Computed values

r2SCAN+U predicts that the (001) surface of CuMnTeO6 (C2) (on: cation) has an adsorption energy of H2O on a metal or metalloid ion of -1.14 eV, an adsorption energy of NH3 on a metal or metalloid ion of -1.56 eV and an adsorption energy of H2O on a metal or metalloid ion less that of NH3 of 0.42 eV. r2SCAN+U gives the (001) surface of Ca4NiCo3Si8O24 (P1) an adsorption energy of H2O on a metal or metalloid ion of -1.39 eV, an adsorption energy of CO on a metal or metalloid ion of -0.57 eV and an adsorption energy of CO on a metal or metalloid ion less that of H2O of 0.82 eV. r2SCAN predicts that a (0 1 0)-oriented Hf₇O₄₈PtV₈W₄ surface (P1) has an adsorption energy of H2O on a metal or metalloid ion of -1.23 eV, an adsorption energy of NH3 on a metal or metalloid ion of -1.59 eV and an adsorption energy of H2O on a metal or metalloid ion less that of NH3 of 0.36 eV. r2SCAN+U gives a (1 0 0)-oriented CsCuMo₃O₁₀ surface (P2₁/m) (on: cation) an adsorption energy of H2O on a metal or metalloid ion of -0.45 eV. r2SCAN+U gives the (1 0 -1) face of titanium(III) oxide (Ti₂O₃) (C2/c) (on: cation) an adsorption energy of H2O on a metal or metalloid ion of -1.10 eV, an adsorption energy of NH3 on a metal or metalloid ion of -1.19 eV and an adsorption energy of H2O on a metal or metalloid ion less that of NH3 of 0.09 eV. r2SCAN predicts that a (1 0 0)-oriented CrO₉V₃ surface (C2/c) has an adsorption energy of H2O on a metal or metalloid ion of -1.44 eV and an adsorption energy of NH3 on a metal or metalloid ion of -1.76 eV. r2SCAN gives the (01-18) surface of CoGa3(BO3)4 (R-3) (on: cation) an adsorption energy of H2O on a metal or metalloid ion of -1.63 eV, an adsorption energy of NH3 on a metal or metalloid ion of -2.20 eV and an adsorption energy of H2O on a metal or metalloid ion less that of NH3 of 0.58 eV. r2SCAN predicts that the (10-12) surface of YCrTeO6 (P-31c) (on: cation) (remark: with the H2O split) has an adsorption energy of H2O on a metal or metalloid ion of -1.57 eV and an adsorption energy of H2O on a metal or metalloid ion less that of NH3 of -0.11 eV. r2SCAN+U predicts that the (0001) surface of ZnMnTeO6 (P312) (on: cation) has an adsorption energy of H2O on a metal or metalloid ion of -1.10 eV, an adsorption energy of NH3 on a metal or metalloid ion of -1.53 eV and an adsorption energy of H2O on a metal or metalloid ion less that of NH3 of 0.42 eV. r2SCAN+U gives the (0 1 0) face of tungsten trioxide (WO₃) (Pmn2₁) (on: cation) an adsorption energy of H2O on a metal or metalloid ion of -0.93 eV, an adsorption energy of NH3 on a metal or metalloid ion of -1.27 eV and an adsorption energy of H2O on a metal or metalloid ion less that of NH3 of 0.34 eV. r2SCAN+U gives a (0 0 1)-oriented Fe₂O₁₆Se₄Zn surface (P-1) (on: cation) an adsorption energy of H2O on a metal or metalloid ion of -0.82 eV, an adsorption energy of NH3 on a metal or metalloid ion of -1.43 eV and an adsorption energy of H2O on a metal or metalloid ion less that of NH3 of 0.60 eV. r2SCAN gives a (0 0 1)-oriented AgGeO₆Te surface (C2) (on: cation) an adsorption energy of H2O on a metal or metalloid ion of -0.88 eV, an adsorption energy of NH3 on a metal or metalloid ion of -1.19 eV and an adsorption energy of H2O on a metal or metalloid ion less that of NH3 of 0.31 eV. r2SCAN predicts that a (10-10)-oriented LiMoO₈VZn₂ surface (R3) (on: cation) has an adsorption energy of H2O on a metal or metalloid ion of -1.81 eV, an adsorption energy of NH3 on a metal or metalloid ion of -2.30 eV and an adsorption energy of H2O on a metal or metalloid ion less that of NH3 of 0.49 eV.